1. famatinite Cu3SbS4 (space group I-42m), +2% uniaxial strain along [100]: r²SCAN+D3(BJ)+SOC density of states within about 0.2 eV of the Fermi energy 0.138 states/eV per atom, strain-induced change in total energy 1.215 meV per atom, uniaxial stress (tension positive) 1.047 GPa
2. Ir3Ga (space group P4/mmm, no. 123): r2SCAN density of states within about 0.2 eV of the Fermi energy 0.776 states/eV per atom, Fermi velocity averaged over the Fermi surface 4.637 10⁵ m/s, ħω_p (directional average) 6.268 eV, ħω_p,ab 6.731 eV, directionally averaged resistivity–mean free path product 7.399 10⁻¹⁶ Ω m², product of resistivity and electron mean free path in the ab plane 6.539 10⁻¹⁶ Ω m²
3. Ti3W3Au2 (space group R32, no. 155): rev-vdW-DF2 density of states within about 0.2 eV of the Fermi energy 0.984 states/eV per atom
4. Sc4In2CN (space group P-3m1): AM05 density of states within about 0.2 eV of the Fermi energy 0.538 states/eV per atom
5. ZrTiSe2Te2 (space group P3m1), -0.5% uniaxial strain along [11-20]: r²SCAN+D3(BJ) density of states within about 0.2 eV of the Fermi energy 0.281 states/eV per atom, strain-induced change in total energy 0.197 meV per atom, uniaxial stress (tension positive) -0.397 GPa
6. NiIn6 (space group P4/mmm, no. 123): LDA density of states within about 0.2 eV of the Fermi energy 0.489 states/eV per atom
7. Ca3Ag2Ga (space group Cmmm): LDA density of states within about 0.2 eV of the Fermi energy 0.581 states/eV per atom
8. Hf4AgGaN2 (space group P-6m2): LDA density of states within about 0.2 eV of the Fermi energy 0.436 states/eV per atom
9. La2Ag4ZnIn3 (space group Amm2, no. 38), +6.75% shear strain between [100] and [010]: HSE06 density of states within about 0.2 eV of the Fermi energy 0.532 states/eV per atom, strain-induced change in total energy 11.88 meV per atom, shear stress 2.121 GPa
10. Nb3Co2Cu (space group P-3m1, no. 164), -2% uniaxial strain along [11-20]: r²SCAN+rVV10 density of states within about 0.2 eV of the Fermi energy 0.788 states/eV per atom, strain-induced change in total energy 3.723 meV per atom, uniaxial stress (tension positive) -4.223 GPa
11. Mn2Co3Al (space group Cmmm), +2.25% biaxial strain in the (100) plane: PBEsol density of states within about 0.2 eV of the Fermi energy 0.463 states/eV per atom, spin polarization near the Fermi level 83.88 %, maximum site-projected spin moment 2.674 μB, strain-induced change in total energy 14.57 meV per atom, mean biaxial stress (tension positive) 8.878 GPa
12. In3Al2NAs4 (space group Imm2, no. 44): r²SCAN+rVV10 density of states within about 0.2 eV of the Fermi energy 0.017 states/eV per atom
13. TiV2Cr (space group P4/mmm, no. 123): PBEsol density of states within about 0.2 eV of the Fermi energy 1.580 states/eV per atom, Fermi velocity averaged over the Fermi surface 2.902 10⁵ m/s
14. Li2Al (space group C2/m, no. 12): r2SCAN density of states within about 0.2 eV of the Fermi energy 0.287 states/eV per atom
15. BaPdSnSi2 (space group I4mm, no. 107): OFR2 density of states within about 0.2 eV of the Fermi energy 0.360 states/eV per atom
16. Hf3TaC4 (space group Cmmm, no. 65): r2SCAN density of states within about 0.2 eV of the Fermi energy 0.171 states/eV per atom